At the ωB97M-V//ωB97X-D3(BJ) level, the gas-phase dissociative electron attachment e⁻ + HNEtMe → C2H5 + NHMe⁻ (parent molecule: ethylmethylamine) (remark: not checked against measurements) shows a thermochemical onset at 0 K of 3.05 eV.
At the CCSD(T)//ωB97X-D3(BJ) level, the gas-phase dissociative electron attachment e⁻ + SiMe(NMe2)2 → Si(NMe2)2 + CH3⁻ (remark: not checked against measurements) shows a thermochemical onset at 0 K of 1.64 eV.
According to ωB97M-V//ωB97X-D3(BJ), the gas-phase dissociative electron attachment e⁻ + Si(CH2tBu)(OMe)3 → Si(CH2tBu)(OMe)2 + OCH3⁻ (remark: not checked against measurements) has a thermochemical onset at 0 K of 3.82 eV.
According to PBE0-D3(BJ)//ωB97X-D3(BJ), the gas-phase dissociative electron attachment e⁻ + (SiMe2OMe)2O → CH3Si(O)(CH3)OSi(CH3)2OCH3⁻ + CH3 (parent molecule: 1,3-dimethoxytetramethyldisiloxane) (remark: not checked against measurements) has a thermochemical onset at 0 K of 0.63 eV.
At the CCSD(T)//ωB97X-D3(BJ) level, the gas-phase dissociative electron attachment e⁻ + SnH(OMe)2 → SnH(OMe)⁻ + OCH3 (remark: not checked against measurements) shows a thermochemical onset at 0 K of 0.90 eV.
According to B2GP-PLYP-D3(BJ)//ωB97X-D3(BJ), the gas-phase dissociative electron attachment e⁻ + SiMe2F(NHSiMe3) → SiMeF(NHSiMe3) + CH3⁻ (remark: not checked against measurements) has a thermochemical onset at 0 K of 4.03 eV.
At the CCSD(T)//ωB97X-D3(BJ) level, the gas-phase dissociative ionization e⁻ + NHtBu → tBu⁺ + NH + 2 e⁻ (parent molecule: tert-butylaminyl radical) (remark: not checked against measurements) shows a thermochemical onset at 0 K of 10.10 eV.
At the r2SCAN-D4//ωB97X-D3(BJ) level, e + YH<sub>2</sub>(NH<sub>2</sub>) → H + YH(NH<sub>2</sub>)+ + 2e (dissociative ionization, gas phase) (remark: not checked against measurements) shows a thermochemical onset at 0 K of 8.70 eV.
At the B2GP-PLYP-D3(BJ)//ωB97X-D3(BJ) level, the gas-phase dissociative electron attachment e⁻ + RuH2F → RuH2 + F⁻ (remark: not checked against measurements; a species has a lower, rearranged form) shows a thermochemical onset at 0 K of 0.75 eV.
According to ωB97M-V//ωB97X-D3(BJ), the gas-phase ion-pair dissociation e⁻ + CuCl(NH<sub>3</sub>) → Cu(NH<sub>3</sub>)⁺ + Cl⁻ + e⁻ (remark: not checked against measurements) has a thermochemical onset at 0 K of 7.10 eV.
At the r2SCAN-D4//ωB97X-D3(BJ) level, the ionizing collision of an electron with a free OsOCl<sub>3</sub> molecule producing OsOCl<sub>2</sub> + Cl⁺ + 2e (remark: not checked against measurements) shows a thermochemical onset at 0 K of 15.91 eV.
According to CCSD(T)//ωB97X-D3(BJ), the gas-phase dissociative ionization e⁻ + Mo(CO)(PF3) → Mo(CO)⁺ + PF3 + 2 e⁻ (remark: not checked against measurements; some of this molecule's thresholds have a large triples correction; a ground state's spin is unsure) has a thermochemical onset at 0 K of 7.88 eV.
At the r2SCAN-D4//ωB97X-D3(BJ) level, the gas-phase ion-pair dissociation e⁻ + CoI(CO)<sub>2</sub> → Co(CO)<sub>2</sub>⁺ + I⁻ + e⁻ (remark: not checked against measurements) shows a thermochemical onset at 0 K of 7.08 eV.
According to B2GP-PLYP-D3(BJ)//ωB97X-D3(BJ), the gas-phase dissociative electron attachment e⁻ + InEtCl2 → InEtCl⁻ + Cl (remark: not checked against measurements) has a thermochemical onset at 0 K of 1.81 eV.
At the PBE0-D3(BJ)//ωB97X-D3(BJ) level, the gas-phase ion-pair process e⁻ + SnH<sub>3</sub>(CF<sub>3</sub>) → SnH<sub>3</sub>⁺ + CF<sub>3</sub>⁻ + e⁻ (remark: not checked against measurements) shows a thermochemical onset at 0 K of 8.82 eV.
At the B2GP-PLYP-D3(BJ)//ωB97X-D3(BJ) level, I⁻ production by DEA to gas-phase MnI(CO)3 with Mn(CO)3 as the neutral fragment (remark: not checked against measurements; the double hybrid and the other functionals disagree; a ground state's spin is unsure; spin-contaminated) shows a thermochemical onset at 0 K of 0.83 eV.
At the B2GP-PLYP-D3(BJ)//ωB97X-D3(BJ) level, dissociative electron attachment to gas-phase YCl<sub>3</sub>(CO) yielding YCl<sub>2</sub>(CO)⁻ + Cl (remark: not checked against measurements) shows a thermochemical onset at 0 K of 3.90 eV.
At the CCSD(T)//ωB97X-D3(BJ) level, the gas-phase dissociative ionization e⁻ + c-C6H12 → C6H11 (SMILES [CH]1CCCCC1) + H⁺ + 2 e⁻ (parent molecule: cyclohexane) shows a thermochemical onset at 0 K of 17.80 eV.
At the ωB97M-V//ωB97X-D3(BJ) level, W–F bond scission on electron attachment to gas-phase WF giving W⁻ and neutral F (remark: not checked against measurements) shows a thermochemical onset at 0 K of 4.40 eV.
According to PBE0-D3(BJ)//ωB97X-D3(BJ), the gas-phase dissociative ionization e⁻ + SiCl3(StBu) → SiCl3 + StBu⁺ (rearranged) + 2 e⁻ (remark: not checked against measurements) has a thermochemical onset at 0 K of 9.93 eV.
At the B2GP-PLYP-D3(BJ)//ωB97X-D3(BJ) level, the gas-phase dissociative ionization e⁻ + TaF3(OH) → TaF2(OH) + F⁺ + 2 e⁻ (remark: not checked against measurements) shows a thermochemical onset at 0 K of 23.08 eV.
At the B2GP-PLYP-D3(BJ)//ωB97X-D3(BJ) level, the gas-phase ion-pair dissociation e⁻ + AsH<sub>2</sub>(NH<sub>2</sub>) → AsH(NH<sub>2</sub>)⁺ + H⁻ + e⁻ (remark: not checked against measurements) shows a thermochemical onset at 0 K of 9.63 eV.
At the ωB97M-V//ωB97X-D3(BJ) level, dissociative electron attachment to gas-phase InO<sub>2</sub> yielding InO⁻ + O (remark: not checked against measurements) shows a thermochemical onset at 0 K of 0.14 eV.
At the CCSD(T)//ωB97X-D3(BJ) level, the ionizing collision of an electron with a free CClI<sub>3</sub> molecule producing CClI<sub>2</sub> + I⁺ + 2e shows a thermochemical onset at 0 K of 11.83 eV.
At the r2SCAN-D4//ωB97X-D3(BJ) level, the gas-phase dissociative ionization e⁻ + GaMe2(NHtBu) → GaMe(NHtBu)⁺ + CH3 + 2 e⁻ (remark: not checked against measurements) shows a thermochemical onset at 0 K of 8.89 eV.
According to CCSD(T)//ωB97X-D3(BJ), the gas-phase ion-pair formation e⁻ + nOctSH → CH2CH2CH2CH2CH2CH2SH⁻ (rearranged) + C2H5⁺ + e⁻ (parent molecule: 1-octanethiol) (remark: not checked against measurements) has a thermochemical onset at 0 K of 9.24 eV.
According to ωB97M-V//ωB97X-D3(BJ), dissociative electron attachment to gas-phase IrHCl yielding IrH⁻ + Cl (remark: not checked against measurements; unsure, as CCSD(T) disagrees) has a thermochemical onset at 0 K of 2.27 eV.
According to r2SCAN-D4//ωB97X-D3(BJ), the gas-phase dissociative electron attachment e⁻ + Pt(CO)2(SMe2) → Pt(CO)2⁻ + Me2S (remark: not checked against measurements) has a thermochemical onset at 0 K of -0.28 eV.
According to ωB97M-V//ωB97X-D3(BJ), the gas-phase ion-pair formation e⁻ + Si(OMe)2(OtBu) → Si(OMe)2⁺ + OtBu⁻ + e⁻ (remark: not checked against measurements) has a thermochemical onset at 0 K of 9.53 eV.
According to PBE0-D3(BJ)//ωB97X-D3(BJ), e + SnF<sub>2</sub>Cl → F + SnFCl+ + 2e (dissociative ionization, gas phase) (remark: not checked against measurements) has a thermochemical onset at 0 K of 13.04 eV.
According to PBE0-D3(BJ)//ωB97X-D3(BJ), the electron-induced cleavage of a free MnH(CO) molecule into neutral MnH, the CO⁺ fragment ion and 2 outgoing electrons (remark: not checked against measurements; a ground state's spin is unsure) has a thermochemical onset at 0 K of 14.85 eV.
At the ωB97M-V//ωB97X-D3(BJ) level, the gas-phase dissociative electron attachment e⁻ + CuFCl → CuF⁻ + Cl (remark: not checked against measurements) shows a thermochemical onset at 0 K of 1.70 eV.